Simulation summary

Formula & Symmetry & Functional & Volume [Å³/atom] \\
\hline
CdK$_2$SiS$_4$ & I$\bar{4}$2m & BEEF-vdW & 25 \\
Ag$_2$SrBaAs$_2$ & P$\bar{3}$m1 & HSE06 & 26 \\